With DFT-r2SCAN, we obtain for ScWB4 (space group Pmmm) a formation energy of -0.65 eV atom⁻¹. With DFT-PBE, we obtain for RhPtGa2 (space group Fm-3m) a total magnetic moment per atom of 0.00 μ_B/atom.